| formula | space group | case | method | result |
|---|---|---|---|---|
| CaIn2P2(0001) on Si(111), lattice match 3 | - | - | r2SCAN+rVV10 with HSE06 band edges | VBM of CaIn2P2 relative to Si 0.584 eV; CBM of CaIn2P2 relative to Si 0.610 eV |
| Hf2Ta4N3 | P42/mnm | - | r2SCAN meta-GGA | atomic volume 14.1 A^3/atom |
| Ca(100) on Yb(100) | - | - | r2SCAN+rVV10 | work of interfacial separation 1.28 J m⁻²; minimum atom–atom distance between film and substrate 3.82 Å |
| ScRh4Si2 | Pnma | (210) surface | r2SCAN meta-GGA | surface energy γ 1.99 J m⁻² |